Simulation summary

compound, space group, method, theoretical band gap Eg [eV]
BaSrZr2Te6, P-6m2, SCAN, 0.00